{"formula": "Ca2MgZn", "sg": "P4/mmm", "xc": "r²SCAN", "interband ε2 (0.5 eV)": 69, "interband ε2 (0.75 eV)": 20, "interband ε2 (1 eV)": 8.4, "interband ε2 (1.25 eV)": 5.8, "interband ε2 (1.5 eV)": 7.6, "interband ε2 (2 eV)": 8.8}
{"formula": "ScY₄Te₅", "sg": "I4/mmm, no. 139", "xc": "r2SCAN+rVV10", "wavelength (dip in reflectance) [nm]": 530, "reflectance (dip in reflectance) [%]": 15}
{"formula": "Rh₆WTi", "sg": "P6̄m2, no. 187", "xc": "r²SCAN", "states at the Fermi level [per eV per atom]": 0.63}
{"formula": "Al₉Mg₂Y", "sg": "R3̄m, no. 166", "xc": "r²SCAN", "plasma frequency [eV]": 5.93, "rms Fermi velocity [×10⁵ m/s]": 7.60, "resistivity times mean free path [×10⁻¹⁶ Ω m²]": 11.5, "lowest plasma frequency [eV]": 5.83, "highest plasma frequency [eV]": 6.15, "resistivity times mean free path along best axis [×10⁻¹⁶ Ω m²]": 10.7}
{"formula": "Cs(UO2)2(C2O4)2(OH)·H2O", "sg": "P21/m", "xc": "r2SCAN+U", "nearest neighbours (H–O) [Å]": 0.97, "nearest neighbours (C–O) [Å]": 1.25, "nearest neighbours (U–O) [Å]": 1.77, "nearest neighbours (Cs–O) [Å]": 3.10}
{"formula": "Zn₃Au₄CaSr₂", "sg": "P4̄m2, no. 115", "xc": "r²SCAN", "states at the Fermi level per eV per atom of its element (Sr 4d)": 0.59, "states at the Fermi level per eV per atom of its element (Ca 3d)": 0.59, "states at the Fermi level per eV per atom of its element (Au 5d)": 0.050, "states at the Fermi level per eV per atom of its element (Zn 3d)": 0.006}
{"formula": "GaNbTaC", "sg": "P6₃mc, no. 186", "xc": "r²SCAN", "reflectance (450 nm) [%]": 48, "reflectance (550 nm) [%]": 46, "reflectance (633 nm) [%]": 47, "reflectance (650 nm) [%]": 47}
{"formula": "SnAsN", "sg": "P2₁/c, no. 14", "xc": "HSE06", "calculated band gap with spin-orbit coupling [eV]": 0.00}